DFT results

Formula	Functional	Remark	Result
trigonal Sm2O2S(01-11) covered by orthorhombic NiSi(111)	r2SCAN+rVV10	this method failed a lab check: work of separation	interfacial work of separation 1.28 J/m^2
C2/m Pt3Si(10-1) on Fm-3m TiC(100)	r2SCAN+rVV10	-	interfacial work of separation 2.63 J/m^2; shortest interfacial contact distance 1.88 Å; work function difference (film minus the substrate) 0.519 eV
L12 Ni3Si(110) covered by CsCl-type TmTl(100), coincidence cell 2	r2SCAN+rVV10	-	interfacial work of separation 4.64 J/m^2; shortest interfacial contact distance 2.53 Å; work function difference (film minus the substrate) -1.01 eV
Fm-3m NaF(100) on P21/c TaON(11-1)	r2SCAN+rVV10	-	interfacial work of separation 0.677 J/m^2; shortest interfacial contact distance 2.12 Å; potential step due to the interface dipole -1.71 eV
monoclinic Bi2Se3O10(110) covered by rhombohedral NaLuS2(0001), coincidence cell 2	r2SCAN+rVV10	-	interfacial work of separation 0.557 J/m^2; shortest interfacial contact distance 2.25 Å; potential step due to the interface dipole -1.97 eV
tetragonal MgF2(101) covered by orthorhombic Y3GaO6(110)	r2SCAN+rVV10	-	interfacial work of separation 0.729 J/m^2; shortest interfacial contact distance 2.06 Å; potential step due to the interface dipole -0.700 eV
Cmcm La3TaO7(110) on P-6m2 GaSe(0001)	r2SCAN+rVV10	-	interfacial work of separation 0.298 J/m^2; shortest interfacial contact distance 2.94 Å; potential step due to the interface dipole -0.214 eV
cubic Ir(111) covered by fcc Pt(111), coincidence cell 2	r2SCAN+rVV10	-	interfacial work of separation 4.28 J/m^2; shortest interfacial contact distance 2.57 Å; work function difference (film minus the substrate) 0.269 eV
Cmce KO(110) on P42/nmc HfO2(101)	r2SCAN+rVV10	-	interfacial work of separation 0.909 J/m^2; shortest interfacial contact distance 2.06 Å; potential step due to the interface dipole -2.70 eV
F-43m InP(110) on Fm-3m CaS(100)	r2SCAN+rVV10	-	interfacial work of separation 0.606 J/m^2; shortest interfacial contact distance 2.81 Å; potential step due to the interface dipole 1.56 eV
hexagonal MnTe(0001) covered by fcc Al(111), coincidence cell 2	r2SCAN+rVV10	this method failed a lab check: work of separation	interfacial work of separation 0.468 J/m^2
Pm-3n V3Ge(110) on Pm-3m SrHg(110)	r2SCAN+rVV10	-	interfacial work of separation 2.13 J/m^2; shortest interfacial contact distance 2.68 Å; work function difference (film minus the substrate) 0.836 eV
P63/mmc WS2(0001) on P-3m1 SrZn2P2(0001)	r2SCAN+rVV10	-	interfacial work of separation 0.390 J/m^2; shortest interfacial contact distance 2.97 Å; potential step due to the interface dipole -0.324 eV
tetragonal Ba2ZrO4(001) covered by orthorhombic Sb2Se3(101)	r2SCAN+rVV10	-	interfacial work of separation 0.301 J/m^2; shortest interfacial contact distance 2.94 Å; potential step due to the interface dipole 1.10 eV
tetragonal BiOCl(001) covered by tetragonal HgCdTe2(100) [zincblende (110)]	r2SCAN+rVV10	-	interfacial work of separation 0.196 J/m^2; shortest interfacial contact distance 3.60 Å; potential step due to the interface dipole -0.101 eV
c-BN(100) covered by rhombohedral Ba2NF(10-14)	r2SCAN+rVV10	-	interfacial work of separation 2.25 J/m^2; shortest interfacial contact distance 1.43 Å; potential step due to the interface dipole -2.42 eV
tetragonal Cu2ZnGeSe4(001) covered by anti-PbCl2-type Cs2S(001)	r2SCAN+rVV10	-	interfacial work of separation 0.660 J/m^2; shortest interfacial contact distance 2.18 Å; potential step due to the interface dipole -2.28 eV
P63/mmc MgMoN2(0001) on Cm ScAl3N4(010) [wurtzite (11-20)]	r2SCAN+rVV10	-	interfacial work of separation 1.93 J/m^2; shortest interfacial contact distance 2.00 Å; potential step due to the interface dipole 0.592 eV
tetragonal Bi2O2Se(101) covered by tetragonal PbTiO3(100)	r2SCAN+rVV10	-	interfacial work of separation 0.992 J/m^2; shortest interfacial contact distance 1.89 Å; potential step due to the interface dipole 0.875 eV
TiO2(100) [P42/mnm] covered by orthorhombic V2B3(010)	r2SCAN+rVV10	this method failed a lab check: work of separation	interfacial work of separation 2.44 J/m^2
cubic NaCl(110) covered by perovskite GdScO3(001), coincidence cell 3	r2SCAN+rVV10	-	interfacial work of separation 1.01 J/m^2; shortest interfacial contact distance 2.34 Å; potential step due to the interface dipole 0.701 eV
fcc Au(110) covered by hexagonal La(0001), coincidence cell 3	r2SCAN+rVV10	-	interfacial work of separation 3.32 J/m^2; shortest interfacial contact distance 2.85 Å; work function difference (film minus the substrate) -1.72 eV
Fm-3m Al(111) on Pna21 CdP2(110), fit 3	r2SCAN+rVV10	this method failed a lab check: work of separation	interfacial work of separation 0.878 J/m^2
tetragonal Nd2O2Te(103) covered by C49 ZrSi2(010), coincidence cell 4	r2SCAN+rVV10	this method failed a lab check: work of separation	interfacial work of separation 1.59 J/m^2
orthorhombic Ca2Si(100) covered by M-LiTa3O8(010), coincidence cell 3	r2SCAN+rVV10	-	interfacial work of separation 1.66 J/m^2; shortest interfacial contact distance 2.30 Å; potential step due to the interface dipole 1.74 eV
Au(001) on MoN-ended MoN(11−20) (δ-MoN structure)	r2SCAN+rVV10	-	interfacial work of separation 2.50 J/m^2; work of adhesion (capped at twice the metal surface energy) 2.50 J/m^2; interfacial distance 2.25 Å
P-43m Cu3TaTe4(110) on P63/mmc MoSe2(0001)	r2SCAN+rVV10	-	interfacial work of separation 0.288 J/m^2; shortest interfacial contact distance 2.41 Å; potential step due to the interface dipole 0.260 eV
orthorhombic Pd3B(001) covered by cubic HfRu(110)	r2SCAN+rVV10	-	interfacial work of separation 4.22 J/m^2; shortest interfacial contact distance 2.05 Å; work function difference (film minus the substrate) -0.428 eV
Cmc21 Rb2S3(110) on Fm-3m BaS(100)	r2SCAN+rVV10	-	interfacial work of separation 0.267 J/m^2; shortest interfacial contact distance 3.24 Å; potential step due to the interface dipole -0.0310 eV
tetragonal Ba2Nb5O9(001) covered by tetragonal Ta2Se(001)	r2SCAN+rVV10	-	interfacial work of separation 0.834 J/m^2; shortest interfacial contact distance 3.19 Å; work function difference (film minus the substrate) 1.68 eV
cubic CoSi2(111) covered by hcp Er(0001)	r2SCAN+rVV10	-	interfacial work of separation 4.05 J/m^2; shortest interfacial contact distance 2.60 Å; work function difference (film minus the substrate) -1.88 eV
hexagonal WN(0001) covered by fcc Ag(111)	r2SCAN+rVV10	-	interfacial work of separation 3.70 J/m^2; shortest interfacial contact distance 2.91 Å; work function difference (film minus the substrate) -0.769 eV